{"compound": "the reaction CH2CH* → C2H2* + H* on Ru(0001)", "method": "optB88-vdW//rev-vdW-DF2", "remark": "the same calculation in rev-vdW-DF2 missed its lab check", "forward activation barrier from the adsorbed reactant [eV]": 0.42}